Simulation summary

* SrRh4Sn2 (space group P4_2/mnm): r²SCAN V_zz(Sn) 12.2 ×10²¹ V/m², tin electric field gradient (EFG) asymmetry parameter 0.19